Simulation summary

## an O vacancy with added H near the interface of amorphous HfO2 on amorphous SiO2 (model 2), 0.3 Å into the amorphous HfO2 from interface 1
TASK results
remark: one site in one model; a metastable level in HSE06; the same calculation in HSE06 missed its lab check
E(0/-1) − E_V, with E_V of amorphous HfO2: 3.62 eV